1. CH2CHCH adsorbed on Al/Rh-terminated RhAl(110): RPBE//rev-vdW-DF2 (remark: the same calculation in rev-vdW-DF2 missed its lab check) ΔE<sub>f</sub> [CH<sub>4</sub>(g)/H<sub>2</sub>(g) reference] 4.30 eV
2. amorphous indium-zinc oxide (5:1 In:Zn), Zn atom (bonded to 5 O; 2.52 Å from the defect) at interstitial H (charge -1; as a hydroxyl; nearest metals Zn at 2.5 Å, In at 2.6 Å, In at 2.8 Å, In at 2.9 Å and In at 2.9 Å): r2SCAN (remark: not checked against measurements; a learned potential made the glass; it may ionize in a larger cell; metals trap two of the electrons, and in HSE06 such forms are almost never as stable as charge +1; includes a lasting rearrangement of the glass; without the cell's charged background, about 0.2 eV higher per unit of positive charge; with the core hole its sign may differ) Zn 1s binding energy shift without final-state effects, relative to the Zn average in the defect-free film 0.04 eV, Zn 1s binding energy shift without final-state effects, relative to the same atom in the absence of the defect -0.36 eV
3. a 5-atom Al cluster on Ru(0001), with a full layer of H in fcc hollows, lowest heaped or upright form: r2SCAN+rVV10 shortest Al-Al bond length in the cluster 2.59 Å, shortest adsorbate–H(surface) distance 1.95 Å, Bader net charge on the supported cluster (positive = electron-deficient) 4.92 e, cluster-projected net spin moment, Hirshfeld scheme 0.6 μ_B, cluster–support adhesion energy, E<sub>adh</sub> (gas-phase cluster fixed in the adsorbed geometry as reference, positive for binding) 8.46 eV
4. otherwise H-passivated Si(110) surface, reaction SiH2Br2(g) → SiH2Br* + Br* (dissociative adsorption) at two bonded surface atoms (bare Si and bare Si), calculated in a cell of 1.25 square nanometers: r2SCAN+rVV10 (remark: this method missed its lab check on barriers) ΔE‡ relative to the adsorbed reactants 0.02 eV, barrier height measured from the separated reactants -0.50 eV, activation energy of the backward reaction 2.07 eV, largest energy rise from any state to any later state along the reaction coordinate 0.02 eV
5. Re-Ga compound ReGa<sub>3</sub> in P4<sub>2</sub>/mnm, No. 136, r2SCAN-relaxed structure: HSE06 + Boltzmann transport with a constant relaxation time (remark: the same calculation in r2SCAN missed its lab check on Hall coefficients for a constant mean free path) ordinary R<sub>H</sub> at 295 K (H ∥ a, low-field limit, negative if electron-like) 2.98 ×10⁻¹⁰ m³/C, low-field ordinary Hall coefficient R<sub>H</sub> at 295 K for B ∥ c -28.7 ×10⁻¹⁰ m³/C, ordinary Hall coefficient R<sub>0</sub> in the weak-field limit at 295 K, averaged over directions (negative for electron-like carriers) -7.58 ×10⁻¹⁰ m³/C
6. a-In–Ga–Zn–O with cation ratio In:Ga:Zn = 1:1:2, Ga atom (bonded to 4 O; 2.59 Å from the defect) at interstitial H (charge -1; as H on metal; nearest metals Ga at 1.6 Å, Zn at 2.1 Å, Ga at 2.6 Å, Zn at 2.7 Å and Ga at 3.1 Å): r2SCAN (remark: not checked against measurements; a learned potential made the glass; usually not the lowest form at this charge; without the cell's charged background, about 0.2 eV higher per unit of positive charge; with the core hole its sign may differ) Ga 1s binding energy shift without final-state effects, relative to the Ga average in the defect-free film -0.15 eV, Ga 1s binding energy shift without final-state effects, relative to the same atom in the absence of the defect 0.19 eV
7. a-In–Ga–Zn–O with cation ratio In:Ga:Zn = 4:1:1, O atom (bonded to 4 In at 2.08 to 2.52 Å), quenched structure 2, no defects: r2SCAN with semicore states (remark: such values missed their lab check; a learned potential made the glass) nuclear quadrupole coupling constant C_Q of ¹⁷O 3.12 MHz
8. amorphous-phase InGaZnO<sub>4</sub>, H atom (of a hydroxyl; nearest O at 0.977 and 1.86 Å; its O has Zn at 2.04 Å (which has 3 O), Ga at 2.06 Å (5 O), Ga at 2.20 Å (5 O)) at interstitial H (charge -1; as a hydroxyl; nearest metals Ga at 2.2 Å, Zn at 2.4 Å, Ga at 2.4 Å, In at 2.9 Å and Ga at 3.0 Å): r2SCAN (remark: such values missed their lab check, which had only other elements; a learned potential made the glass; metals trap two of the electrons, and in HSE06 such forms are almost never as stable as charge +1; includes a lasting rearrangement of the glass) ²H quadrupolar coupling constant (C_Q) 0.255 MHz, η (EFG) 0.03
9. asymmetric Σ75 boundary between bcc Mo grains with (3 -4 0) and (2 -11 10) boundary planes, misorientation 52.2°, with an interstitial S atom, site ranked 2 of 93 by stability with a machine-learned interatomic potential (1 = most stable), 0.67 solute atoms/nm²: RPBE (remark: not checked against measurements) impurity segregation energy from the most stable site in the molybdenum bulk (negative if the impurity is bound) -2.64 eV
10. SnO<sub>2</sub> (P42/mnm) with a substitutional hydrogen concentration of 1.1×10²¹ cm⁻³ (2.08% of the oxygen positions), periodic dopants in charge state q = 0, undoped lattice parameters from r2SCAN, w/o SOC: TASK on r2SCAN geometries (remark: the same calculation in HSE06 missed its lab check) calculated E<sub>g</sub>(charged) − E<sub>g</sub>(neutral) for the undoped host with as many extra electrons in jellium -0.021 eV, increase in the optical gap ΔE<sub>g</sub>,opt (undoped host, equal electron density in jellium) 1.390 eV, conductivity effective mass of the undoped host with an equal electron concentration in jellium 0.412 m₀, Drude plasma frequency of the pristine host with the same electron concentration and a uniform compensating background 1.96 eV
11. C<sub>2</sub>H<sub>5</sub>* → CH<sub>3</sub>CH* + H* step on the Ni-terminated δ-Ni<sub>2</sub>Si(100) slab (axes b < a < c): optB88-vdW//rev-vdW-DF2 (remark: not checked against measurements) reaction energy with each species adsorbed separately 0.38 eV
12. 2-cation-layer unsupported (101) slab of anatase TiO<sub>2</sub> (space group I41/amd), before adsorption: LDA on r2SCAN+rVV10 geometries (remark: not checked against measurements; these methods wrongly put other TiO2 phases below rutile) energy with the rutile-structured bulk (P42/mnm) taken as zero 392.0 meV per cation, energy of the parent bulk crystal relative to bulk rutile (P42/mnm) -35.8 meV per cation
13. gas-phase reaction WCl2(OH)4 → WCl2(OH)3 + OH: PBE0-D3(BJ) r(W-O), leaving ligand, reactant geometry 1.872 Å, total Wiberg-Mayer bond order to the dissociating ligand 0.97, relaxed force constant of the breaking bond 365 N/m, atoms-in-molecules (AIM) charge on the leaving ligand in the reactant -0.48 e, ΔE<sub>elec</sub> for dissociation into unrelaxed fragments 468 kJ mol⁻¹
14. TiSi(210) surface reaction SiCl<sub>3</sub>CH<sub>3</sub>* → SiCl<sub>2</sub>CH<sub>3</sub>* + Cl* (Si-terminated slab, cell edges b < c < a): optB88-vdW//rev-vdW-DF2 (remark: not checked against measurements) reaction energy with each species adsorbed separately -1.40 eV
15. otherwise H-terminated Ge(001)-2×1, band of the rock of GeH3 bonded to Ge (2 modes per cell) at the reacting site before the step GeH3* → GeH* + H2(g) (at the two atoms of one dimer (Ge-GeH3 and Ge-H)), cell covering 2.6 square nanometres: PBEsol (remark: not checked against measurements) out-of-plane IR intensity per cell 0.7 km/mol
16. reaction MoF6* + Si* → MoF5* + SiF* on Si-terminated tetragonal MoSi2(112) precovered with 16.9 Si per nm², 1.24 nm² of surface per periodic cell: r2SCAN+rVV10//rev-vdW-DF2 (remark: the same calculation in rev-vdW-DF2 missed its lab check on clean surfaces' barriers; the layer rearranges into a lower form than its reference; the surface itself rearranges; the layer has a lower arrangement that the search missed; the path may rise further; only an estimate, as no saddle converged) activation energy relative to the separately adsorbed reactants 1.52 eV
17. antipolar orthorhombic (Pbca) HfO2, clamped to the polar phase's (101) plane at -2% biaxial strain, in its own lowest orientation: LDA (remark: not checked against measurements) energy relative to the polar orthorhombic Pca2_1 film -27.7 meV per formula unit
18. gaseous Al(CF3)2, name: bis(trifluoromethyl)aluminium: ωB97M-V//ωB97X-D3(BJ) Al 3p contribution to the orbital from which the electron is removed in vertical ionisation 38 %, Al 3s contribution to the orbital from which the electron is removed in vertical ionisation 32 %, F 2p contribution to the orbital from which the electron is removed in vertical ionisation 9 %, C 2p contribution to the orbital from which the electron is removed in vertical ionisation 8 %, C 2s contribution to the orbital from which the electron is removed in vertical ionisation 6 %, portion of the vertically ionised orbital falling outside the shells occupied in the free atoms 8 %
19. Ti at the Cu(111)/3C-SiC(111) coincidence interface with Si-terminated SiC, 1 solute per 0.72 nm², 13:9 surface unit cell match, twist angle 13.9°, SiC strain -1.4% and -1.4%: r2SCAN (remark: not checked against measurements; an idealized interface, with no sites tried inside the SiC) minimum segregation energy over all sites, relative to a substitutional site in bulk Cu (negative if bound) -0.95 eV
20. N on S's site in free-standing monolayer 1T-ZrS2: r2SCAN+rVV10 (remark: such values missed their lab check) E(+/2+) - E<sub>VBM</sub> -0.31 eV, E<sub>CBM</sub> - E(+/2+) 1.84 eV, ε(+2/+1) − E<sub>vac</sub> -7.11 eV, E(−/+) - E<sub>VBM</sub> -0.02 eV, E<sub>CBM</sub> - E(−/+) 1.56 eV, ε(+1/-1) − E<sub>vac</sub> -6.82 eV
21. conversion of HF + Si(OH)<sub>3</sub>(CH(SiH<sub>3</sub>)<sub>2</sub>) to SiF(OH)<sub>3</sub> + SiH<sub>3</sub>(CH<sub>2</sub>SiH<sub>3</sub>) in water, in pure water, 1 M undissociated molecules, continuum solvation only: LC-ωPBE-D3(BJ)/SMD//B3LYP-D4 (remark: checked against only a few measurements; the continuum hydrates HF too weakly) ΔG<sub>rxn</sub> at 25 °C -116.8 kJ mol⁻¹
22. InF<sub>3</sub> (01-12) surface, reaction In(Me2amd)* + 2 F* → In vacancy + InF2(Me2amd)(g) (Me2amd = N,N'-dimethylacetamidinate) at a top In atom (originally bonded to 6 F), simulation cell with a 1.17 nm² cross-section parallel to the surface: HSE06-D3(BJ)//r2SCAN+rVV10 (remark: not checked against measurements) ΔE<sub>des</sub> of the etch product 4.85 eV
23. InGaZnO<sub>4</sub> (R3m) containing 1.4×10²¹ cm⁻³ of Si_Zn defects (11.1% of Zn sites), Ga/Zn layer-ordered crystal, periodic neutral dopants, pristine r2SCAN cell, no SOC: HSE06 on r2SCAN geometries (remark: not checked against measurements) Fermi energy measured from the bottom of the conduction band in the dopant-free host with as many added electrons and a uniform neutralizing background 2.001 eV
24. surface reaction CH<sub>3</sub>(ads) → CH<sub>2</sub>(ads) + H(ads) on the Mo/N-terminated (001) plane of β-Mo<sub>2</sub>N: optB88-vdW//rev-vdW-DF2 (remark: the same calculation in rev-vdW-DF2 missed its lab check) transition-state energy relative to the adsorbed reactant 0.70 eV